Q: What does GGA-PBEsol give for perovskite SrTiO3:Ba (6 Ba_Sr per 8 f.u.) (a single unstressed quasi-random cell) (remark: not checked against measurements)?
A: The energy relative to 0.25 perovskite SrTiO3 + 0.75 perovskite BaTiO3 is 10.9 meV per formula unit.